Computed values

kesterite SnZnAg2Te4 by an optimally tuned hybrid (PBE-based) -> short-range HFX fraction αSR (tuned) 31.1 %, spread of the Wannier function used for tuning 3.18 Å²
TcK3N3 in P21/c by an optimally tuned hybrid (PBE-based) -> short-range HFX fraction αSR (tuned) 24.2 %, spread of the Wannier function used for tuning 5.41 Å²
Sr14Sn3As12 in R3 by an optimally tuned hybrid (PBE-based) -> short-range HFX fraction αSR (tuned) 28.3 %, spread of the Wannier function used for tuning 3.59 Å²
C-type Y2O3 by an optimally tuned hybrid (PBE-based) -> short-range HFX fraction αSR (tuned) 27.1 %, spread of the Wannier function used for tuning 1.19 Å²
Hf7Ca2O16 in R-3 by an optimally tuned hybrid (PBE-based) -> short-range HFX fraction αSR (tuned) 28.3 %, spread of the Wannier function used for tuning 1.07 Å²
KTaO3 in Pm-3m by an optimally tuned hybrid (PBE-based) -> short-range HFX fraction αSR (tuned) 24.2 %, spread of the Wannier function used for tuning 1.22 Å²
Zn2SrO3 in Immm by an optimally tuned hybrid (PBE-based) -> short-range HFX fraction αSR (tuned) 26.3 %, spread of the Wannier function used for tuning 1.15 Å²
MgSeO4 in Cmcm by an optimally tuned hybrid (PBE-based) -> short-range HFX fraction αSR (tuned) 31.1 %, spread of the Wannier function used for tuning 1.59 Å²